DFT results

* gas-phase oxidative addition of CH$_3$CH$_2$I to MoBr$_4$ to form Mo(C$_2$H$_5$)Br$_4$I: ωB97X-D3(BJ) Hirshfeld charge on the Mo in the first reactant 0.49 e, C-I distance (reacting bond in the second reactant) 2.13 Å, C-I Mayer bond order (reacting bond in the second reactant) 1.03, Hirshfeld charge on the C at the reaction site in the second reactant -0.08 e